Within HSE06+D3(BJ), trigonal Mo3SnS2Se4Te2 (space group #156) is found to have a density of states within about 0.4 eV of the Fermi level of 0.153 states/eV per atom. Within r2SCAN, Ca3V2O8 (space group C2/m) (-2.25% uniaxial strain along [010]) is found to have an energy relative to the unstrained cell of 2.667 meV/atom and a uniaxial stress, positive in tension of -2.718 GPa. trigonal Cd3HgS3Te (space group #156) was studied in SCAN (remark: doubtful: it includes the strain energy of another functional's geometry), where its formation energy equals -0.54 eV per atom. Within PBEsol, monoclinic AlFeLa2O6 (space group #12) (under biaxial strain of +3% in the (001) plane) (remark: doubtful: two programs disagree under PBEsol) is found to have a calculated band gap of 0.40 eV.